{"compound": "In₂O₃ in the amorphous phase", "system": "O atom (bonded to 3 In at 2.06 to 2.09 Å), undefected host, quenched structure no. 6", "method": "HSE06 on r2SCAN geometries", "remark": "such values missed their lab check; a learned potential made the glass", "quadrupole coupling C_Q of ¹⁷O [MHz]": 5.92}
{"compound": "2H-WSe₂", "system": "Re_W-Hᵢ complex, 2H polytype, at the measured lattice, charge 0, C2v symmetry, local vibrational mode: the 3rd highest of 3, a bend or wag of H across its bonds to W and W", "method": "PBEsol", "harmonic wavenumber [cm-1]": 814}
{"compound": "Cl diffusion along the coincidence interface of Cu(111) with β-Si3N4(0001)", "system": "matched at 9:1 surface cells, rotated by 0°, Si3N4 strained by -0.3% and -0.3%", "method": "r2SCAN", "remark": "this method missed its lab check; an idealized interface", "segregation energy from its most stable site in bulk Cu (negative if bound) [eV]": -1.77}
{"compound": "β-Ga₂O₃", "space_group": "C2/m", "system": "C_O-Zn_Ga complex, charge 0, spin 1/2, on the Ga site with 4 O at a mean 1.84 Å and the O site with 3 Ga at a mean 1.87 Å, about C1 symmetry, nucleus: Ga with 4 O at 1.80 to 2.00 Å, 2.8 Å from the atom with the most spin", "method": "HSE06", "remark": "the isotropic part lacks core polarization", "principal ⁶⁹Ga hyperfine value (smallest in size) [MHz]": 73.2, "principal ⁶⁹Ga hyperfine value (middle in size) [MHz]": 74.2, "principal ⁶⁹Ga hyperfine value (largest in size) [MHz]": 91.9}
{"compound": "C-substituted AlP (F-43m, 1.56% C occupancy on the P site, 3.8×10²⁰ cm⁻³)", "system": "periodically doped with neutral impurities, r2SCAN cell parameters from before doping, excluding SOC", "method": "LAK on r2SCAN geometries", "remark": "not checked against measurements", "dopant scattering potential for holes (rms matrix element times cell volume, between states 0.50 Å⁻¹ apart and 0.12 eV from the band edge) [eV Å³]": 12}
{"compound": "amorphous ternary oxide containing indium and gallium in a mole ratio of 1 to 2", "system": "Ga atom (bonded to 4 O; 2.34 Å from the defect) at interstitial H (charge +1; as a hydroxyl; nearest metals Ga at 2.3 Å, Ga at 2.5 Å, Ga at 2.6 Å, In at 2.8 Å and In at 2.9 Å)", "method": "LAK on r2SCAN geometries", "remark": "such values missed their lab check; a learned potential made the glass", "quadrupole coupling C_Q of ⁷¹Ga [MHz]": 26.7}
{"compound": "phosphosilicate glass with one P to eight Si (modelled as Si32P4O74)", "system": "reaction P=O + HCl → P(Cl)-OH of one molecule with one P=O bond, at one 1.45 Å bond picked for a low transition state and for a low product, with the attacked P bonded to 4 O, and the double bond's O to 1 P", "method": "PBE0-D3(BJ) on r2SCAN+rVV10 geometries", "remark": "the glass is a bond-switching model", "calculated gap of the cell at Γ (before the molecule comes) [eV]": 7.79, "calculated gap of the cell at Γ (with the molecule beside it, before it reacts) [eV]": 7.17, "calculated gap of the cell at Γ (in the product) [eV]": 7.46}
{"compound": "HfSiO4", "space_group": "I41/amd", "system": "Sc on Hf's site, charge -1", "method": "r2SCAN", "remark": "such values missed their lab check", "initial-state O 1s binding-energy shift from the perfect crystal (mean over 4 atoms 2.1 Å from the defect's centre) [eV]": -0.68, "initial-state O 1s binding-energy shift from the perfect crystal (mean over 4 atoms 2.3 Å from the defect's centre) [eV]": -0.65}
{"compound": "single ruthenium adatom on one pseudomorphic layer of Ru on Pt(111)", "method": "RPBE", "remark": "not checked against measurements; the added element's arrangement is assumed", "hopping diffusion barrier in the easiest direction [eV]": 0.530, "barrier for exchange with a surface atom [eV]": 1.056}
{"compound": "α-Al₂O₃", "space_group": "R3̄c", "system": "Mg_Al-Cuᵢ complex, charge -1, spin 1/2, about C3 symmetry, nucleus: O with 4 Al at 1.92 to 2.05 Å and 1 Cu at 2.18 Å, 3.9 Å from the atom with the most spin, mean of 3 alike", "method": "PBEsol on HSE06 geometries", "remark": "this charge is never the stable one", "isotropic ¹⁷O hyperfine coupling a [MHz]": -19.9, "axial ¹⁷O hyperfine coupling b (A∥ = a + 2b) [MHz]": -0.87, "quadrupole coupling eQVzz/h of ¹⁷O [MHz]": 1.63, "net spin on the atom (in its Voronoi cell) [electrons]": 0.008}
{"compound": "clean Ir(111) single-crystal surface", "system": "ordered monolayer of the carboxylic acid C7H6O2 (R-COOH → RCOO* + ½ H2, R = phenyl), 5.24 molecules per square nanometre, with 2 in the computational cell", "method": "rev-vdW-DF2", "remark": "not checked against measurements", "work function of the uncoated surface [eV]": 5.79}
{"compound": "Ge(100)-(2×1):F with one F per dimer atom", "system": "etch step (*Ge)2(*GeF)GeF + NH3(g) → (*Ge)2(*GeF)Ge(NH2) + HF(g) (NH3 replacing F), cell area 1.28 nm²", "method": "transition-state theory on HSE06-D3(BJ)//r2SCAN+rVV10 with a ωB97M-V cluster correction", "remark": "r2SCAN+rVV10 missed its lab check on barriers; a lower path may exist; the products lie above the transition state", "log10 of the rate of crossing the barrier in s⁻¹ (from the gas at 1 Torr, per free site, 600 °C)": 3.9, "log10 of the rate constant of crossing the barrier in s⁻¹ (from the adsorbed state, 25 °C)": 7.8, "log10 of the rate constant of crossing the barrier in s⁻¹ (from the adsorbed state, 250 °C)": 9.7, "log10 of the rate constant of crossing the barrier in s⁻¹ (from the adsorbed state, 600 °C)": 10.7}